C5H5N3O (P-1) by r2SCAN+D3(BJ) -> longest distance from N to its first shell of neighbours 1.335 Å